First-principles data

Compound  Symmetry  Case  Theory  Remark  Ionisation energy [eV]
ordered In0.6Ga0.4As0.6Sb0.4(010) surface  Imm2, #44  thickness t = 4.3 Å  hybrid DFT (HSE06)  -  4.89
MgSnF6 (magnesium hexafluorostannate)  R-3, #148  (11-20) face, thickness t = 5.3 Å  DFT (r2SCAN)  doubtful: the cells may differ in a second way, such as a distortion that only some of them made, so their differences needn't come from the stated change  10.41